First-principles data

B3 O6 Y1 [Ibam]; DFT (r2SCAN); mean Bader basin volume (Y) 12.4 Å³; mean Bader basin volume (B) 1.3 Å³; mean Bader basin volume (O) 13.6 Å³
B1 Eu2 Os2 Si2 [C2/m]; DFT (r2SCAN); mean Bader basin volume (Eu) 18.9 Å³; mean Bader basin volume (Os) 23.7 Å³; mean Bader basin volume (Si) 17.4 Å³; mean Bader basin volume (B) 11.3 Å³
La1 O1 [P63/m]; r2SCAN+rVV10; mean Bader basin volume (La) 33.4 Å³; mean Bader basin volume (O) 16.5 Å³
Ba1 Cr1 P2 Ru1 [I-4m2]; DFT (r2SCAN); mean Bader basin volume (Ba) 26.0 Å³; mean Bader basin volume (Cr) 11.4 Å³; mean Bader basin volume (Ru) 18.2 Å³; mean Bader basin volume (P) 22.4 Å³
IrPdZn4 [C2/m]; DFT (r2SCAN); mean Bader basin volume (Ir) 19.1 Å³; mean Bader basin volume (Pd) 17.3 Å³; mean Bader basin volume (Zn) 11.7 Å³
C16H15Br3S2 [P-1]; r2SCAN+rVV10; mean Bader basin volume (C) 9.4 Å³; mean Bader basin volume (H) 6.9 Å³; mean Bader basin volume (S) 24.4 Å³; mean Bader basin volume (Br) 36.0 Å³
Au4 Pd3 Zn1 [C2/m]; DFT (r2SCAN); mean Bader basin volume (Pd) 15.7 Å³; mean Bader basin volume (Au) 17.3 Å³; mean Bader basin volume (Zn) 11.8 Å³
As2 Cr3 O2 Sr2 [I4/mmm]; DFT (r2SCAN); mean Bader basin volume (Sr) 16.6 Å³; mean Bader basin volume (Cr) 12.8 Å³; mean Bader basin volume (As) 27.8 Å³; mean Bader basin volume (O) 13.0 Å³
Ge4 Hf2 Nb3 [Pnma]; DFT (r2SCAN); mean Bader basin volume (Hf) 15.1 Å³; mean Bader basin volume (Nb) 15.3 Å³; mean Bader basin volume (Ge) 19.9 Å³
Al1 Cd1 Np1 O6 [P-31c]; DFT (r2SCAN); mean Bader basin volume (Cd) 14.4 Å³; mean Bader basin volume (Al) 3.2 Å³; mean Bader basin volume (Np) 13.3 Å³; mean Bader basin volume (O) 13.5 Å³
ErRhSi [Pnma]; DFT (r2SCAN); mean Bader basin volume (Er) 14.9 Å³; mean Bader basin volume (Rh) 20.7 Å³; mean Bader basin volume (Si) 16.8 Å³
RhSnSb [P21/c]; DFT (r2SCAN); mean Bader basin volume (Rh) 19.4 Å³; mean Bader basin volume (Sn) 21.4 Å³; mean Bader basin volume (Sb) 24.3 Å³
Bi4 Pa1 Sc1 Sr2 [P2/m]; r2SCAN+rVV10; mean Bader basin volume (Sr) 21.2 Å³; mean Bader basin volume (Pa) 24.5 Å³; mean Bader basin volume (Sc) 13.6 Å³; mean Bader basin volume (Bi) 47.2 Å³
Au1 K1 S1 [Cmcm]; r2SCAN+rVV10; mean Bader basin volume (K) 20.5 Å³; mean Bader basin volume (Au) 29.5 Å³; mean Bader basin volume (S) 28.8 Å³
TaCuAu4 [P4/mmm]; DFT (r2SCAN); mean Bader basin volume (Ta) 14.1 Å³; mean Bader basin volume (Cu) 10.8 Å³; mean Bader basin volume (Au) 18.5 Å³
In1 Ni1 Pr1 [P-62m]; DFT (r2SCAN); mean Bader basin volume (Pr) 21.5 Å³; mean Bader basin volume (Ni) 19.9 Å³; mean Bader basin volume (In) 24.0 Å³
Mn2 O4 Ti1 [P4322]; r2SCAN+U; mean Bader basin volume (Mn) 10.9 Å³; mean Bader basin volume (Ti) 6.8 Å³; mean Bader basin volume (O) 13.3 Å³
Al1 La1 Pt2 Sc1 [I-4m2]; DFT (r2SCAN); mean Bader basin volume (La) 22.1 Å³; mean Bader basin volume (Sc) 10.9 Å³; mean Bader basin volume (Pt) 31.4 Å³; mean Bader basin volume (Al) 9.9 Å³
MgAu2Zn4 [P42/mnm]; DFT (r2SCAN); mean Bader basin volume (Mg) 6.8 Å³; mean Bader basin volume (Au) 27.0 Å³; mean Bader basin volume (Zn) 13.9 Å³
Cu4 La1 Y1 [Immm]; DFT (r2SCAN); mean Bader basin volume (La) 22.0 Å³; mean Bader basin volume (Y) 16.4 Å³; mean Bader basin volume (Cu) 19.5 Å³
SrPd2SiP [I4mm]; DFT (r2SCAN); mean Bader basin volume (Sr) 16.8 Å³; mean Bader basin volume (Pd) 19.0 Å³; mean Bader basin volume (Si) 14.3 Å³; mean Bader basin volume (P) 20.8 Å³
B1 C1 Ir1 Th1 [P4/nmm]; DFT (r2SCAN); mean Bader basin volume (Th) 19.3 Å³; mean Bader basin volume (Ir) 17.3 Å³; mean Bader basin volume (B) 5.3 Å³; mean Bader basin volume (C) 15.7 Å³
titanite-type CaGe2O5 [C2/c]; DFT (r2SCAN); mean Bader basin volume (Ca) 11.6 Å³; mean Bader basin volume (Ge) 6.8 Å³; mean Bader basin volume (O) 13.2 Å³
Cr2 Ga6 Hf3 [Pmmn]; DFT (r2SCAN); mean Bader basin volume (Hf) 15.2 Å³; mean Bader basin volume (Cr) 13.4 Å³; mean Bader basin volume (Ga) 18.5 Å³
Co1 Ga1 La1 [C2/m]; DFT (r2SCAN); mean Bader basin volume (La) 22.6 Å³; mean Bader basin volume (Co) 16.1 Å³; mean Bader basin volume (Ga) 21.2 Å³
Ir1 Ni2 Sr1 [R-3m]; DFT (r2SCAN); mean Bader basin volume (Sr) 19.8 Å³; mean Bader basin volume (Ni) 15.5 Å³; mean Bader basin volume (Ir) 26.6 Å³
Ge1 Ni5 Sb1 [P4/mmm]; DFT (r2SCAN); mean Bader basin volume (Ni) 11.6 Å³; mean Bader basin volume (Ge) 12.5 Å³; mean Bader basin volume (Sb) 20.0 Å³
Rb2CaZnF6 [Fm-3m]; DFT (r2SCAN); mean Bader basin volume (Rb) 23.7 Å³; mean Bader basin volume (Ca) 11.2 Å³; mean Bader basin volume (Zn) 8.5 Å³; mean Bader basin volume (F) 14.8 Å³
C2H8N4O4Se [P-1]; r2SCAN+rVV10; mean Bader basin volume (C) 4.2 Å³; mean Bader basin volume (H) 2.4 Å³; mean Bader basin volume (O) 16.7 Å³; mean Bader basin volume (N) 15.9 Å³; mean Bader basin volume (Se) 15.7 Å³
In5 La4 Y1 [P4/mmm]; DFT (r2SCAN); mean Bader basin volume (La) 26.4 Å³; mean Bader basin volume (Y) 18.6 Å³; mean Bader basin volume (In) 35.3 Å³
Ge7 Ni12 Pt2 [P-6]; DFT (r2SCAN); mean Bader basin volume (Ni) 11.1 Å³; mean Bader basin volume (Pt) 17.7 Å³; mean Bader basin volume (Ge) 12.6 Å³
C22H13F [P21]; r2SCAN+rVV10; mean Bader basin volume (C) 10.6 Å³; mean Bader basin volume (H) 6.3 Å³; mean Bader basin volume (F) 14.8 Å³